r2SCAN meta-GGA gives FHOSr in P63mc (remark: doubtful) a hole effective mass (harmonic mean over directions) of 6.948 m₀.

DFT (PBEsol) predicts that BaGeNa2SSe3 in Cm has a hole effective mass (harmonic mean over directions) of 0.954 m₀.

DFT (PBEsol) predicts that Mg2AgAlTe4 in I-42m (-1% biaxial strain in the (100) plane) has a hole effective mass (harmonic mean over directions) of 0.373 m₀, a ΔE vs. the undeformed cell of 0.819 meV atom⁻¹ and an avg. in-plane stress (+ = tension) of -0.414 GPa.

TASK gives Au2BeF4 in I-42m a hole effective mass (harmonic mean over directions) of 1.423 m₀.